With r2SCAN+rVV10, we obtain for GaC [No. 14] a density of 4.66 g/cm³, an energy above competing phases of 50 meV/atom, a cohesive energy of 5.32 eV/atom and a states at Fermi level of 0.20 per eV per atom.
Calculations on GaCo8Mn8Ti15 [No. 216] with DFT (PBEsol) yield a mean linear thermal expansion at 300 K in the full quasi-harmonic approximation by PBEsol of 8.2 10⁻⁶/K and a share of the positive part of the expansion at 300 K that modes with a negative Grüneisen parameter cancel, by PBEsol of 0.00 %.